Calculated properties

* Hg$_{2}$SeS (C2/m, no. 12): r2SCANh+SOC volume 25.0 Å³/atom
* Cd2Zn3Se2Te3 (R3m): LDA volume 27.4 Å³/atom
* magnesium lead tin telluride (Mg$_{2}$PbSnTe$_{4}$) (Pmm2, no. 25): r2SCAN+rVV10 volume 29.8 Å³/atom
* CsRbAu$_{2}$Cl$_{2}$F$_{4}$ (Cm, no. 8): PBEsol volume 25.7 Å³/atom
* Ta-Mo-Pt compound Ta$_{3}$Mo$_{3}$Pt$_{2}$ (R32, no. 155): SevenNet-l3i5 (machine-learned potential) volume 16.8 Å³/atom
* Sc3In2Al (P4/mmm): r2SCAN+SOC volume 21.3 Å³/atom
* Ti$_{6}$TeSe$_{3}$ (Amm2, no. 38): r2SCAN+D3(BJ) volume 19.2 Å³/atom
* Mg-Hf-Fe compound MgHfFe$_{4}$ (F$\bar{4}$3m, no. 216): HISS (remark: doubtful) volume 15.7 Å³/atom
* NbMoRhAl (P4mm): r2SCAN volume 15.4 Å³/atom
* lutetium platinum germanide (LuPtGe$_{3}$) (I4mm, no. 107): r2SCAN-L volume 19.5 Å³/atom
* lanthanum iron germanide (LaFe$_{2}$Ge$_{2}$) (I4/mmm, no. 139): r2SCAN+SOC volume 17.2 Å³/atom
* InAlP2 (I-42d), +3% biaxial strain in the (001) plane: r2SCAN volume 23.5 Å³/atom
* Pt-Ir compound PtIr (Pmmn, no. 59): SCAN volume 14.2 Å³/atom
* LiNbF6 (Fm-3m): vdW-DF-cx volume 15.6 Å³/atom
* magnesium cadmium sulfide (Mg$_{4}$CdS$_{5}$) (R3m, no. 160): TM volume 22.9 Å³/atom
* Mg2CuGaSe4 (I-42m), +2.4% uniaxial strain along [110]: PET-OMat-S (machine-learned potential) volume 24.9 Å³/atom
* Mn3Si4 (I4/mmm): r2SCAN-L volume 10.9 Å³/atom
* InGa4P2As3 (R3m): PET-OMat-S (machine-learned potential) volume 23.7 Å³/atom
* Li$_{3}$VS$_{3}$Se (R3m, no. 160): r2SCAN volume 26.8 Å³/atom
* Zr-V-Mo compound Zr$_{2}$VMo$_{2}$ (R$\bar{3}$m, no. 166): r2SCAN+SOC volume 17.5 Å³/atom
* SrMgZnAl2 (Imm2): SevenNet-l3i5 (machine-learned potential) volume 22.9 Å³/atom
* Ba-Mg-In compound Ba$_{2}$MgIn$_{3}$ (Cm, no. 8), at 2 GPa: r2SCAN+D3(BJ)-ATM volume 30.8 Å³/atom
* lead germanide (Pb$_{3}$Ge$_{5}$) (Amm2, no. 38), +2.25% biaxial strain in the (010) plane: LDA volume 28.1 Å³/atom
* vanadium aluminum carbide MAX phase: HISS volume 11.4 Å³/atom